According to MS1, a neutral W vacancy (V_W) (next to 3 S and 3 Te) in trigonal ordered W₀.₅Mo₀.₅S₁.₂₅Te₀.₇₅ (P3m1) (48-atom supercell, referenced to the pure elements) (remark: doubtful: it includes the strain energy of another functional's geometry) has an energy of formation of 3.29 eV.
At the AM05 level, cubic Ba₂TiRuO₆ (Fm3̄m) shows an average volume per atom of 12.5 Å^3/atom.
At the DFT (PBEsol) level, a neutral B vacancy (V_B) (site 1 of 2) in orthorhombic TiWB₂ (Amm2) (28-atom simulation cell) shows an electronic density of states near the Fermi level (within about 0.4 eV) of 0.298 states/eV per atom.
According to rev-vdW-DF2, the (101) surface of CaPd2Au4 (I4/mmm) (12.7 Å film) (remark: doubtful) has an electronic density of states near the Fermi level (within about 0.2 eV) of 0.335 states/eV per atom.
At the HSE06 hybrid DFT level, the monoclinic Ir₂Rh₃(010) surface (P2₁/m) (3.8 Å thick) (remark: doubtful: it includes the strain energy of another functional's geometry) shows an E_surf of 2.89 J/m².
According to AM05, Mg incorporated on the Mo sublattice (Mg_Mo) in β-MoB₂ (1 out of 8) has an electronic density of states near the Fermi level (within about 0.4 eV) of 0.235 states/eV per atom.
According to r2SCAN meta-GGA, the tetragonal NbRu₅Si₄(110) surface (P4/mmm) (8.2 Å thick) has an electronic density of states near the Fermi level (within about 0.2 eV) of 0.448 states/eV per atom.
According to DFT-LDA, Cs3Rb2AuBi2 (R-3m) has a bulk modulus B of 20 GPa.